Calculated properties

KYbC₂O₆ (C2/c, monoclinic) was studied in r2SCAN, where its calculated band-gap energy equals 0.56 eV.

Within optB86b-vdW, PtTeSe (P-3m1, trigonal) is found to have a calculated band-gap energy of 0.00 eV.

Within HSE06, Ge₂HS₄Cl (P1, triclinic) is found to have a calculated band-gap energy of 4.07 eV.

NaPbFe2O6 (P1) was studied in r2SCAN, where its calculated band-gap energy equals 0.59 eV.

Tl₄CsI₅ (C2/m, monoclinic) was studied in PBE, where its calculated band-gap energy equals 2.71 eV.

AlCsSeI₂ (Immm, orthorhombic) was studied in DD-r2SCANH with spin-orbit coupling, where its calculated band-gap energy equals 5.10 eV.

Within r2SCAN, NiLaAs (P6₃/mmc, hexagonal) is found to have a calculated band-gap energy of 0.00 eV.

Within HSE06, BaCd2Sb2 (P-3m1) is found to have a calculated band-gap energy of 0.48 eV.